Within DFT-PBEsol, TiNbAl6 in C2/m is found to have a formation energy from the elements of -0.42 eV per atom.

orthorhombic As1 Cd2 N3 in Cmc21 was studied in DFT-PBEsol, where its formation energy from the elements equals 0.26 eV per atom.